1. wurtzite BeO in P63mc, no. 186, H in an interstitial position (H_i), total magnetic moment 0 μB for q = +1 and 1 μB for q = 0, metastable configuration at q = +1: DD-r2SCAN (remark: one charge is never the lowest (negative U); such values missed their lab check) relaxation energy (charge +1, from the geometry of charge 0) 4.36 eV, relaxation energy (charge 0, from the geometry of charge +1) 4.31 eV
2. one I-for-Sc substitution 2.6 Å deep in ScSi(010) with Sc termination, axes labelled so that c < a < b: RPBE on rescaled rev-vdW-DF2 geometries (remark: the same calculation in rev-vdW-DF2 missed its lab check on pure metals) substitution energy (I taken from gaseous HI minus ½ H2, Sc returned to solid Sc) 4.33 eV
3. amorphous SiO2 surface with 4.1 fluorine atoms per square nanometer, etch step (*O)SiF3 + HF(g) + HF(g) → *OH + HF(g) + SiF4(g) (HF breaking the last Si-O back bond, with a second HF as the proton's relay; once the site has reacted with 2 HF), reaction site: Si, initial bonds to F: 1.56, 1.57 and 1.57 Å, to O: 1.60 Å, bond broken: 1.60 Å, cell area: 1.45 nm²: HSE06-D3(BJ)//r2SCAN+rVV10 (remark: r2SCAN+rVV10 missed its lab check on barriers; one patch of a glass that a learned potential made; one site of one small amorphous model; the surface is metastable, as it has a lower form) activation barrier (from the adsorbed state) 1.37 eV, transition-state energy (relative to the separated reactants) 0.43 eV, reverse barrier (from the adsorbed products) 0.89 eV
4. TMCS/Ru(10-10) adsorption system with a bare substrate surface, molecular adsorption, coverage 1.09 nm⁻²: r2SCAN+rVV10 (remark: at best metastable, as a reacted form is lower in r2SCAN+rVV10) shortest bond from adsorbate Cl to surface Ru 2.52 Å, largest change in Si-Cl bond length on adsorption 0.048 Å, largest change in C-H bond length on adsorption 0.028 Å, largest change in Si-C bond length on adsorption -0.011 Å
5. amorphous In-Ga oxide (In:Ga = 1:2), O atom (neighbours Ga at 1.87 Å (which has 5 O), Ga at 2.06 Å (5 O), In at 2.24 Å (5 O), In at 2.51 Å (6 O)), defect-free, quenched sample 5, 1 eV broadening, energy scale calibrated to ZnO's measured peak: LAK with a full core hole on r2SCAN geometries (remark: not checked against measurements; a learned potential made the glass) peak cross-section of the O K-edge absorption (1st of 2 peaks) 1.23 Mb, peak cross-section of the O K-edge absorption (2nd of 2 peaks) 0.91 Mb
6. Cl transfer from adsorbed Al(CH3CH(CH2)CH3)3Cl to the Al-terminated NiAl(100) surface to leave adsorbed Al(CH3CH(CH2)CH3)3: RPBE//rev-vdW-DF2 (remark: no saddle was found on the path) energy of the proposed path's top above the adsorbed reactant 0.21 eV
7. P-4m2 phase of InAlP2 with germanium substituted for 6.25% of its aluminum atoms (6.8×10²⁰ dopants per cm³), non-SOC calculation, ordered alloy host at its undoped r2SCAN lattice constants, periodic neutral impurity array: TASK on r2SCAN geometries (remark: not checked against measurements) shift of the valence band edge on doping (aligned at the host's cores) -0.012 eV, spectral weight kept by the valence band edge 100 %, share of the valence band edge on Ge 0.4 %, spin splitting of the valence band edge (minority minus majority) 0.022 eV, shift of the conduction band edge on doping (aligned at the host's cores) -0.021 eV, spectral weight kept by the conduction band edge 99 %
8. zinc-blende GaP in F-43m, vacancy of P, charge -3, atom: P with 4 Ga at 2.32 to 2.42 Å, 3.9 Å from the defect: PBEsol ΔSCF on r2SCAN geometries (remark: such values missed their lab check, which had only other elements; metastable, as the same atoms form a lower defect; one k-point can split like atoms by about 0.3 eV) core-level P 2p binding-energy shift (relative to the perfect crystal) -1.05 eV
9. corundum (Al2O3), Ta in an interstitial position (Ta_i), total magnetic moment 2 μB for q = +1 and 1 μB for q = 0: hybrid DFT (HSE06) (remark: such values missed their lab check) emission width at 0 K (hole capture at charge 0) 0.61 eV
10. α-Ga2O3 in R-3c, As on O's site, charge +5, As relaxed off the site, like an interstitial beside a vacancy, no free-carrier scattering, 1e20 defects/cm³: r2SCAN + T-matrix and Boltzmann transport (remark: this method missed its lab check on dopants that give free carriers; rough, as a distortion around the defect is nearly unstable) mean phonon-defect scattering rate from the mass change alone (1.5 THz) 0.18 ns⁻¹, mean phonon-defect scattering rate from the mass change alone (2 THz) 0.61 ns⁻¹, mean phonon-defect scattering rate from the mass change alone (3 THz) 4.1 ns⁻¹, mean phonon-defect scattering rate from the mass change alone (4 THz) 12 ns⁻¹, mean phonon-defect scattering rate from the mass change alone (6 THz) 18 ns⁻¹, mean phonon-defect scattering rate from the mass change alone (8 THz) 18 ns⁻¹
11. Ru(acac)3 adsorbed on Al-terminated RuAl(100) precovered with 4.3 C2H5 per nm², 1.61 nm² cell, acac: acetylacetonate: rev-vdW-DF2 (remark: this method missed its lab check on clean surfaces) adsorption energy (negative if bound) -0.79 eV, change in adsorption energy from the clean surface (positive if weaker) 2.70 eV
12. monoclinic ZrO2(-111) bearing 4.5 bridging OH per nm² (hydroxylated), reaction O-H* + Zr(OtBu)4 → O-Zr(OtBu)3* + tBuOH (first ligand exchange), simulation cell of area 1.33 nm²: rev-vdW-DF2//r2SCAN+rVV10 (remark: not checked against measurements; includes a rearrangement of the surface) adsorption energy before reaction (negative if bound) -2.17 eV
13. non-crystalline Ga-Zn oxide of metal composition Ga:Zn = 1:1, O atom (bonded to 2 Ga and 2 Zn; 3.78 Å from the defect) at an O vacancy (charge 0; the missing O was bonded to 2 Ga and 1 Zn; nearest metals Ga at 1.2 Å, Ga at 1.6 Å, Zn at 2.1 Å, Zn at 2.8 Å and Ga at 3.2 Å): DFT (r2SCAN) (remark: such values missed their lab check; a learned potential made the glass) quadrupole coupling C_Q of ¹⁷O 2.71 MHz, field-gradient asymmetry η 0.49
14. *CCCH2CH2C(O)O → *CCCH2CH2CO + *O over Ir(100): rev-vdW-DF2 (remark: not checked against measurements) reaction energy (each species adsorbed separately) -0.26 eV
15. transition state for conversion of WBr5 and N2H4 into W(NH2NH)Br4 and HBr by homogeneous vapor-phase protonolysis, reaction path with 2S+1 = 2: ωB97X-D3(BJ) H-Br distance (forming bond) 1.62 Å, H-Br Mayer bond order (forming bond) 0.62
16. gas-phase dissociation WHEt5 → WEt5 + H: PBE0-D3(BJ)//ωB97X-D3(BJ) (remark: not checked against measurements) bond dissociation energy at 0 K 2.03 eV
17. gas-phase protolytic ligand exchange between RuCl4 and CH3CH(CH3)OH forming Ru(CH3CH(CH3)O)Cl3 and HCl: CCSD(T)//ωB97X-D3(BJ) (remark: the same calculation in ωB97M-V missed its lab check on transition metals' reaction enthalpies; a ground state's spin is unsure) reaction enthalpy at 298 K -0.4 kJ/mol
18. SnO2 (P42/mnm) with P on 2.08% of the Sn sites (5.7×10²⁰ cm⁻³), periodic array of neutral dopants, at the undoped r2SCAN lattice, no spin-orbit coupling: DFT (r2SCAN) (remark: not checked against measurements) shift of the valence band edge on doping (aligned at the host's cores) 0.048 eV, spectral weight kept by the valence band edge 91 %, share of the valence band edge on P 0.0 %, shift of the conduction band edge on doping (aligned at the host's cores) -0.123 eV, spectral weight kept by the conduction band edge 98 %, share of the conduction band edge on P 1.5 %
19. non-crystalline In-Ga oxide of metal composition In:Ga = 1:1, O atom (neighbours Ga at 1.89 Å (which has 4 O), Ga at 1.92 Å (4 O), Ga at 1.97 Å (5 O); 2.43 Å from the defect) at an O vacancy holding one H (charge +1; as H on metal; the missing O was bonded to 3 Ga; nearest metals Ga at 1.7 Å, Ga at 2.0 Å, Ga at 2.3 Å, Ga at 3.3 Å and In at 3.5 Å): HSE06 on r2SCAN geometries (remark: such values missed their lab check; a learned potential made the glass) quadrupole coupling C_Q of ¹⁷O 4.78 MHz, field-gradient asymmetry η 0.48
20. H-terminated Si(100)-(2×1), one H per dimer atom, etch step (*Si)SiCl3 + Cl(g) → *Si• + SiCl4(g) (Cl• breaking the last Si-Si back bond; once the site has reacted with 2 HCl), cell area 1.18 nm²: r2SCAN+rVV10 (remark: this method missed its lab check on barriers; a barrierless path may exist; semilocal DFT tends to lower or remove radicals' barriers; the path was followed in a higher electronic state) activation barrier (from the adsorbed state) 0.27 eV, reverse barrier (from the adsorbed products) 2.59 eV
21. AlN, Be-vacancy pair (BeAl–VN), charge +1, spin 1/2, about Cs symmetry, nucleus: N with 4 Al at 1.83 to 1.93 Å, 3.13 Å from the atom with the most spin, mean of 2 alike: hybrid DFT (HSE06) principal ¹⁴N hyperfine value (smallest in size) 3.69 MHz, principal ¹⁴N hyperfine value (middle in size) 3.73 MHz, principal ¹⁴N hyperfine value (largest in size) 7.82 MHz, core-polarization part of the isotropic ¹⁴N hyperfine coupling -1.20 MHz
22. OH-terminated m-HfO2(-111) (terminal OH: 2.3 nm⁻², bridging OH: 2.3 nm⁻²), surface Hf atom (bonded to 6 O, and to O of the adsorbate; 1.8 Å below the adsorbate-free surface's top heavy atom) beside intact adsorbed COS, adsorbate coverage of 0.76 per nm²: r2SCAN+rVV10 (remark: at best metastable, as a reacted form is lower) shortest bond length Hf-O 2.03 Å, longest bond length Hf-O 2.39 Å, bond length Hf-O (to the adsorbate) 2.27 Å
23. Zn_Cu in a-Cu50Ta50, site-averaged: DFT (r2SCAN) (remark: not checked against measurements; a learned potential made the glass; only 2 sites gave a value) substitution energy (against bulk Zn and bulk Cu) -0.10 eV
24. clean Cu(110), N atom (in C2H6N; bonded to 2 C, and to 2 Cu of the surface) of the adsorbed product of the step SiMe3(NMe2) → SiMe3* + NMe2*, adsorbate coverage of 0.93 per nm²: r2SCAN on r2SCAN+rVV10 geometries (remark: the product may have lower forms) Bader charge of N (ground state) -1.14 e, Bader charge of N (with the core hole, counting its charge) -1.15 e, adsorbate's gain of Bader electrons with the core hole (which overstates the charge transfer) 0.63